Calculated properties

formula	system	theory	remark	result
Ti-site Sn in amorphous Ti42C17N41	mean over sites	r²SCAN	not checked against measurements; a learned potential made the glass; some hops differ from the host atom's; sites were chosen for an easy hop of the host's atom	binding energy to a neighbouring Ti vacancy (positive if they attract) 0.49 eV
Ti-site Zn in amorphous TiSi	mean over sites	PBEsol on r2SCAN geometries	not checked against measurements; a learned potential made the glass; some hops differ from the host atom's; only 1 site gave a value; sites were chosen for an easy hop of the host's atom	binding energy to a neighbouring Ti vacancy (positive if they attract) -0.30 eV; activation energy of the vacancy hop relative to Ti's own (barrier difference less binding) -0.32 eV
Hf on Ti's site in amorphous Ti42Si8N50	mean over sites	PBEsol on r2SCAN geometries	not checked against measurements; a learned potential made the glass; sites were chosen for an easy hop of the host's atom	binding energy to a neighbouring Ti vacancy (positive if they attract) 0.03 eV; barrier to hop into a neighbouring Ti vacancy 0.91 eV; activation energy of the vacancy hop relative to Ti's own (barrier difference less binding) -0.33 eV
Ge on Ti's site in amorphous Ti47N33O20	mean over sites	r²SCAN	not checked against measurements; a learned potential made the glass; some hops don't start from their lowest state; sites were chosen for an easy hop of the host's atom	binding energy to a neighbouring Ti vacancy (positive if they attract) 0.18 eV; barrier to hop into a neighbouring Ti vacancy 0.56 eV; activation energy of the vacancy hop relative to Ti's own (barrier difference less binding) -0.55 eV
Ti-site Mg in amorphous Ti38B25N37	mean over sites	PBEsol on r2SCAN geometries	not checked against measurements; a learned potential made the glass; some hops don't start from their lowest state; sites were chosen for an easy hop of the host's atom	binding energy to a neighbouring Ti vacancy (positive if they attract) 0.19 eV; barrier to hop into a neighbouring Ti vacancy 0.31 eV; activation energy of the vacancy hop relative to Ti's own (barrier difference less binding) -1.37 eV
Al on Ti's site in amorphous Ti35Al15N50	mean over sites	PBEsol on r2SCAN geometries	not checked against measurements; a learned potential made the glass; sites were chosen for an easy hop of the host's atom	binding energy to a neighbouring Ti vacancy (positive if they attract) -0.01 eV; activation energy of the vacancy hop relative to Ti's own (barrier difference less binding) -0.37 eV